Computed values

We ran r2SCAN on Rh2ZnIn (P4/mmm) (-2% biaxial strain in the (110) plane) and found that its volume is 14 Å³/atom.
When ordered Mg0.5Zn0.5SiN2 (#82) is calculated with PBEsol (remark: without LO-TO splitting), the ω_max(Γ) is 870 cm^-1.